First-principles data

YFe3Al9 [C2/m, no. 12] by PBE → a-axis lattice constant 5.042 angstrom, length of lattice vector b 12.50 angstrom, c-axis lattice parameter 6.684 angstrom, interaxial angle β in the conventional cell 111.4 deg